First-principles data

When iron on the nickel site (FeNi) in tetragonal Ge3NiSr (#107) (substitution level 1/5) is calculated with r²SCAN-L (remark: doubtful: it includes the strain energy of another functional's geometry), the substitution energy is 0.95 eV.
We ran hybrid DFT (HSE06) on trigonal CeO6Ti2(11-20) (#162) (slab thickness = 10.1 Å) and found that its average nearest-neighbour interatomic distance is 1.894 angstrom, its z_max − z_min of the slab's atomic positions is 9.307 angstrom and its shortest interatomic contact is 1.805 angstrom.
We ran DFT (r2SCAN) on CdSnSb2 (I-42d) and found that its heat of formation is -0.09 eV per atom.
We ran hybrid DFT (HSE06) on orthorhombic IrPTe (#61) and found that its computed largest spacing between adjacent energy levels near the Fermi level is 1.579 eV and its computed electronic gap between occupied and empty levels is 1.579 eV.
When platinum on the gold site (PtAu) in tetragonal Au2NiSc3 (#123) (substitution level 1/8) is calculated with hybrid DFT (HSE06), the electronic DOS in a window of about ±0.4 eV centered on the Fermi energy is 0.507 states/eV per atom.
We ran rev-vdW-DF2 on orthorhombic InMgNi(010) (#62) (slab thickness = 10.7 Å) and found that its electronic DOS in a window of about ±0.2 eV centered on the Fermi energy is 0.517 states/eV per atom.
When monoclinic CoNi2Si6(100) (#12) (slab thickness = 5.7 Å) is calculated with DFT (r2SCAN), the work function Φ is 5.09 eV.
When zinc on the palladium site (ZnPd) (next to 6 Ag, 4 Pd and 2 Sn) in monoclinic Ag2Pd3Sn (#10) (substitution level 1/12) is calculated with PET-OMAD-S (machine-learned potential), the substitution energy is 0.34 eV.
When orthorhombic Cd2MgS3(010) (#36) (slab thickness = 3.5 Å) is calculated with hybrid DFT (HSE06), the computed minimum direct band gap is 3.552 eV.
When W substituting for Bi in Ba2AlBiO6 (Fm-3m) (1 in 4) is calculated with hybrid DFT (HSE06), the computed largest spacing between adjacent energy levels near the Fermi level is 1.152 eV and the computed electronic gap between occupied and empty levels is 0.000 eV.
When the (100) surface of AcZnPO (P4/nmm) (14.3 Å film) is calculated with HISS, the computed minimum direct band gap is 1.987 eV.
When FeCo5Al4 (P4/mmm) is calculated with PBEsol+DMFT, the largest lasting magnetic moment of any d shell in the paramagnetic regime is 2.511 μB and the largest instantaneous d-shell magnetic moment is 2.738 μB.
We ran DFT (r2SCAN) on a neutral calcium vacancy defect (VCa) in monazite-type CaO4Se (cell size N_atoms = 24) and found that its net magnetic moment of the simulation cell (spin only) is 2 μB and its max. atomic spin moment ms is 0.606 μB.
When Al substituting for Ge in YMnGeO5 (P-1) (1 in 4) is calculated with DD-r²SCANH, the computed largest spacing between adjacent energy levels near the Fermi level is 2.917 eV, the computed electronic gap between occupied and empty levels is 2.917 eV, the net magnetic moment of the simulation cell (spin only) is 1 μB and the max. atomic spin moment ms is 3.458 μB.
We ran DFT (r2SCAN) on hexagonal Co6FeMnNi6 (#174) and found that its electronic DOS in a window of about ±0.4 eV centered on the Fermi energy is 0.751 states/eV per atom, its spin polarization near the Fermi level is -60.77 %, its max. atomic spin moment ms is 3.444 μB and its enthalpy of mixing ΔH_mix from the P63/m end members FeCo3Ni3 and MnCo3Ni3 is -1.640 meV per atom.
When orthorhombic Ag3CaSr(001) (#63) (slab thickness = 9.3 Å) is calculated with hybrid DFT (HSE06) (remark: doubtful: it includes the strain energy of another functional's geometry), the surface energy is 0.65 J/m^2.
When a neutral Ga vacancy in Ti3Ga2N (P4132) (24-atom cell, from the pure elements) is calculated with DFT-PBEsol, the defect formation enthalpy ΔHf is 2.50 eV.
When chlorine on the sulfur site (ClS) in monoclinic Mg3SSe2 (#9) (substitution level 1/6) is calculated with DFT (r2SCAN), the cell length a is 7.168 angstrom, the b-axis length is 12.42 angstrom, the c-axis lattice parameter is 7.168 angstrom, the ⟨dNN⟩ (dopant site, 4-fold coordination) is 2.650 angstrom and the ΔV_atom/V_atom is 0.575 %.
We ran HSE12s on tetragonal In4ScY3 (#123) and found that its computed energy gap is 0.00 eV.
We ran DFT-PBEsol on gold on the copper site (AuCu) in orthorhombic CuF6Sr2 (#64) (substitution level 1/4) (remark: doubtful) and found that its computed largest spacing between adjacent energy levels near the Fermi level is 2.245 eV and its computed electronic gap between occupied and empty levels is 0.404 eV.
We ran PET-OMat-S (machine-learned potential) on a neutral indium vacancy defect (VIn) in orthorhombic ordered In0.25Al0.75As0.5Sb0.5 (#35) (32-atom cell, chemical potentials of the pure elements) and found that its defect formation enthalpy ΔHf is 2.49 eV.
We ran AM05 on hafnium on the scandium site (HfSc) (site 2 of 3) in tetragonal N6Sc5Y (#123) (substitution level 1/20) (remark: doubtful: it includes the strain energy of another functional's geometry) and found that its substitution energy is -0.99 eV.
We ran DFT (r2SCAN) on a neutral gallium vacancy defect (VGa) (site 1 of 3) in monoclinic Al2Ga3N2P3 (#8) (cell size N_atoms = 30) and found that its net magnetic moment of the simulation cell (spin only) is 1 μB and its max. atomic spin moment ms is 0.394 μB.
We ran N12 on a (001)-cut slab of GeIrSe (about 14 Å thick, orientation given in the ordered crystal's axes, with sulfur in place of the outermost selenium) and found that its electronic DOS in a window of about ±0.2 eV centered on the Fermi energy is 0.248 states/eV per atom.